Simulation summary

When the dissociative (e,2e) reaction of gas-phase SiFCl₂I leading to neutral SiCl₂I and the F⁺ ion is calculated with r²SCAN-D4//ωB97X-D3(BJ) (remark: not checked against measurements), the thermochemical reaction threshold ΔE(0 K) is 23.80 eV. When the gas-phase ion-pair formation e⁻ + GeH2(CF3) → GeH2⁺ (as loosely held pieces) + CF3⁻ + e⁻ is calculated with ωB97M-V//ωB97X-D3(BJ) (remark: not checked against measurements), the thermochemical reaction threshold ΔE(0 K) is 8.98 eV. We ran r²SCAN-D4//ωB97X-D3(BJ) on Cl atom elimination from ZrF₂Cl₂ upon gas-phase electron capture to leave the ZrF₂Cl⁻ anion (remark: not checked against measurements) and found that its thermochemical reaction threshold ΔE(0 K) is 4.12 eV. We ran r²SCAN-D4//ωB97X-D3(BJ) on the gas-phase dissociative ionization e⁻ + HfCl4(CO) → HfCl3(CO)⁺ + Cl + 2 e⁻ (remark: not checked against measurements) and found that its thermochemical reaction threshold ΔE(0 K) is 11.84 eV. We ran ωB97M-V//ωB97X-D3(BJ) on the gas-phase dissociative electron attachment e⁻ + SiCl2(OMe2) → SiCl2⁻ + Me2O (remark: not checked against measurements) and found that its thermochemical reaction threshold ΔE(0 K) is -0.41 eV. We ran CCSD(T)//ωB97X-D3(BJ) on the gas-phase ion-pair formation e⁻ + SiCl2(NCO) → SiCl(NCO)⁺ + Cl⁻ + e⁻ (remark: not checked against measurements) and found that its thermochemical reaction threshold ΔE(0 K) is 8.67 eV. When the gas-phase ion-pair formation e⁻ + PdCl2(PMe3) → PdCl(PMe3)⁺ + Cl⁻ + e⁻ is calculated with PBE0-D3(BJ)//ωB97X-D3(BJ) (remark: not checked against measurements), the thermochemical reaction threshold ΔE(0 K) is 6.92 eV. We ran r²SCAN-D4//ωB97X-D3(BJ) on the gas-phase ion-pair formation e⁻ + Mo(C6H6)(CO)2 → Mo(C6H6)(CO)⁻ + CO⁺ + e⁻ (remark: not checked against measurements) and found that its thermochemical reaction threshold ΔE(0 K) is 15.35 eV. We ran CCSD(T)//ωB97X-D3(BJ) on the gas-phase dissociative electron attachment e⁻ + TaO(OMe)2 → Ta(OMe)2 + O⁻ (remark: not checked against measurements; a ground state's spin is unsure) and found that its thermochemical reaction threshold ΔE(0 K) is 6.30 eV. We ran PBE0-D3(BJ)//ωB97X-D3(BJ) on the gas-phase ion-pair formation e⁻ + SbH2(NMe2) → SbH2⁻ + NMe2⁺ + e⁻ (remark: not checked against measurements; a ground state's spin is unsure; the ion is taken intact, though it has a lower isomer) and found that its thermochemical reaction threshold ΔE(0 K) is 9.32 eV. We ran B2GP-PLYP-D3(BJ)//ωB97X-D3(BJ) on the gas-phase dissociative ionization e⁻ + ZnHPh → ZnPh⁺ + H + 2 e⁻ (remark: not checked against measurements) and found that its thermochemical reaction threshold ΔE(0 K) is 10.33 eV. When FeBr(CO)₃⁻ formation through loss of neutral CO in DEA to gaseous FeBr(CO)₄ is calculated with B2GP-PLYP-D3(BJ)//ωB97X-D3(BJ) (remark: not checked against measurements; the double hybrid and the other functionals disagree; spin-contaminated), the thermochemical reaction threshold ΔE(0 K) is -0.73 eV. When the Mo(O)H + H⁻ channel of DEA to gaseous Mo(O)H₂ is calculated with PBE0-D3(BJ)//ωB97X-D3(BJ) (remark: not checked against measurements), the thermochemical reaction threshold ΔE(0 K) is 2.26 eV. We ran B2GP-PLYP-D3(BJ)//ωB97X-D3(BJ) on the NbOCl⁺ + O + 2e⁻ channel in electron ionization of gaseous NbO₂Cl (remark: not checked against measurements) and found that its thermochemical reaction threshold ΔE(0 K) is 14.70 eV. When the gas-phase dissociative electron attachment e⁻ + Ge(NMe2) → Ge⁻ + NMe2 is calculated with ωB97M-V//ωB97X-D3(BJ) (remark: not checked against measurements), the thermochemical reaction threshold ΔE(0 K) is 1.98 eV. When the gas-phase dissociative ionization e⁻ + [LiF]2 → LiF⁺ + LiF + 2 e⁻ is calculated with PBE0-D3(BJ)//ωB97X-D3(BJ) (remark: not checked against measurements), the thermochemical reaction threshold ΔE(0 K) is 13.48 eV.